Simulation summary

BaRhSi (space group P213), -1% biaxial strain in the (110) plane | DFT-PBEsol | N(E) within ~0.4 eV of E<sub>F</sub> 0.703 states/eV per atom | E(ε) − E(0) 1.212 meV atom⁻¹ | avg. in-plane stress (+ = tension) -0.764 GPa
TaS<sub>2</sub> (tantalum(IV) sulfide) (space group #205) | DFT (LDA) | N(E) within ~0.4 eV of E<sub>F</sub> 0.883 states/eV per atom
TaTiW<sub>2</sub> (space group #225) | DFT (LDA) | N(E) within ~0.4 eV of E<sub>F</sub> 1.141 states/eV per atom
K<sub>4</sub>NiO<sub>4</sub> (space group #12), spins ferromagnetic | optB88-vdW | N(E) within ~0.4 eV of E<sub>F</sub> 0.650 states/eV per atom | spin polarisation near the Fermi level -80.87 % | maximum atom-resolved spin moment 0.852 μB
Sr6ZnAl (space group Pmmm) | vdW-DF-cx | N(E) within ~0.4 eV of E<sub>F</sub> 0.908 states/eV per atom
CoTa (space group #51) | r2SCAN+SOC | N(E) within ~0.4 eV of E<sub>F</sub> 0.959 states/eV per atom
HfNbF6 (space group P4/mmm), P4/mmm order with 67% unlike pairs | DFT (r2SCAN) | N(E) within ~0.4 eV of E<sub>F</sub> 0.675 states/eV per atom | energy per atom referenced to the Fm-3m atomic arrangement -1.795 meV atom⁻¹
P<sub>4</sub>Te<sub>3</sub> (space group #166) | DFT (LDA) (remark: doubtful) | N(E) within ~0.4 eV of E<sub>F</sub> 0.238 states/eV per atom
Mo<sub>6</sub>Ti<sub>7</sub> (space group #166) | OFR2 | N(E) within ~0.4 eV of E<sub>F</sub> 1.096 states/eV per atom
CaCo<sub>8</sub>Sn<sub>4</sub>Sr (space group #97) | TPSS | N(E) within ~0.4 eV of E<sub>F</sub> 1.103 states/eV per atom | spin polarisation near the Fermi level -52.96 % | maximum atom-resolved spin moment 1.451 μB
Hf<sub>3</sub>Se<sub>7</sub>SnTe (space group #156), +2.4% biaxial strain in the (0001) plane, other dimensions held | r2SCAN+rVV10 (remark: doubtful: the average over energy may be far from the value at the Fermi level itself, and can even change the other way) | N(E) within ~0.4 eV of E<sub>F</sub> 0.109 states/eV per atom
CoNb (space group #62) | OFR2 | N(E) within ~0.4 eV of E<sub>F</sub> 1.049 states/eV per atom